Sc(CH3C(CH2)CH3)I2* → ScI2* + CH3C(CH2)CH3* on the Al/Sc-terminated Al3Sc(111) surface by rev-vdW-DF2 -> TS Sc···C distance (bond cleavage) 3.44 angstrom, modulus of the imaginary harmonic frequency of the transition structure on a rigid slab 24 cm-1, net QTAIM charge on the adsorbate in the transition state -1.05 e, zero-point energy contribution to the forward activation barrier -0.05 eV